[ωB97M(2)//PBE0-D3(BJ)] gas-phase reaction [TaBr5]2 → 2 TaBr5 (remark: not checked against measurements): heat of dissociation at 298 K = 74.5 kJ mol⁻¹
[PBEsol] w-AlN with 18.8% Si and 6.25% compensating vacancies on the cation sublattice, zero stress, one Al₃₆Si₉N₄₈ special quasirandom structure (SQS) (remark: the same calculation in r2SCAN+rVV10 missed its lab check): ε∞ (E ⊥ c) = 4.54, ion-clamped dielectric constant parallel to c = 4.75
[LAK on r²SCAN geometries] amorphous In-Zn oxide (In:Zn = 1:2), Zn atom (neighbours O at 2.04, 2.07, 2.23, 2.29 and 2.39 Å; H at 1.71 Å; nearest metal Zn at 2.74 Å; 1.71 Å from the defect) at an O vacancy holding two H (charge 0; as two H on metals; the missing O was bonded to 2 In and 2 Zn; nearest metals Zn at 1.9 Å, In at 2.1 Å, In at 2.2 Å, Zn at 3.0 Å and Zn at 3.3 Å) (remark: such values missed their lab check; a learned potential made the glass): ⁶⁷Zn quadrupolar coupling constant C_Q = -16.7 MHz, EFG asymmetry parameter η = 0.81
[RPBE//r²SCAN+rVV10] clean NiAl(110), simulation cell with a 0.92 nm² cross-section parallel to the surface: work function (WF) = 4.62 eV
[ωB97X-D3(BJ)] transition state of the gas-phase oxidative addition Ru(chd)(CO)2 + SiH2Cl2 → Ru(SiH2Cl)(chd)Cl(CO)2, singlet path; chd: 1,3-cyclohexadiene: breaking Si–Cl bond length = 2.17 Å, order of the breaking silicon-chlorine bond from Mayer analysis = 0.84, d(Ru–Si) of the forming bond = 2.67 Å, Mayer bond order of the forming Ru-Si bond = 0.36, d(Ru–Cl) of the forming bond = 2.46 Å, Mayer bond order of the forming Ru-Cl bond = 0.48
[r²SCAN-D4//ωB97X-D3(BJ)] gas-phase dissociative electron attachment e⁻ + Ru(CO)(CNMe) → Ru(CNMe)⁻ + CO, CNMe: methyl isocyanide (remark: not checked against measurements; a ground state's spin is unsure): thermodynamic threshold (T = 0 K) = 1.29 eV
[r2SCAN] amorphous SiO2 between TiN(001) electrodes with 1.7 more O per nm², N atom (bonded to 6 Ti at 2.01 to 2.13 Å; 3.0 Å from the defect's centre; 4.2 Å into the electrode from the electrode's outer plane) at an N vacancy (4.2 Å into the electrode from the electrode's outer plane) in a stack (remark: one small model of the interface): ground-state net Bader charge on the nitrogen atom = -1.86 e
[HSE06-D3(BJ)//r²SCAN+rVV10] Si(100)-2×1 with the dangling bond of every dimer atom saturated by one H, etch step (*Si)2(*SiH)SiH + HCl(g) → (*Si)2SiHCl + *SiH2 (HCl breaking the Si-Si dimer bond; doped with P; P in place of a subsurface Si, two bonds from the site), computational cell spanning 1.18 nm² in the surface plane (remark: not checked against measurements; a state is metallic, and so sensitive to the k-mesh; its electronic state is in doubt): adsorption energy E_ads before reaction (negative = exothermic) = -0.18 eV